{"formula": "added bromine atom in amorphous Ru50Ta50", "case": "in one cell, at the highest saddle of the easiest endless path, with nearby atoms Ru 2.33, Ta 2.39, Ta 2.50, Ru 2.61, Ru 2.71, Ta 2.74, Ta 2.77, Ta 2.85 Å away, without zero-point energy", "xc": "PBEsol on rescaled r2SCAN geometries", "remark": "not checked against measurements; a most stable site has a host atom moved to another place, and a lower one may have been missed; the chain of hops may not join up in DFT; for H in metallic glasses such barriers are mostly above the measured ones; a learned potential made the glass", "activation energy of diffusion [eV]": 2.30}